Computed values

Within GW (G₀W₀@HSE06), Si2PN3 (No. 4) is found to have an onset energy of strong light absorption (abs. coeff. 10/μm) of 4.063 eV, a 589 nm reflectivity of 19.59 %, a n at 589 nm of 2.588, an optical extinction coefficient at a wavelength of 589 nm of 0.000, a n at 193 nm of 2.974 and an optical extinction coefficient at a wavelength of 193 nm of 1.230.
Pd3In (No. 221) ((110)-plane biaxial strain: +3.6%) was studied in rSCAN, where its D(E) averaged from about 0.2 eV below to about 0.2 eV above EF equals 0.730 states/eV per atom, its avg. Fermi velocity vF equals 3.828 10⁵ m/s, its strain energy per atom equals 27.79 meV per atom and its average of the two in-plane principal stresses (tension taken as positive) equals 7.509 GPa.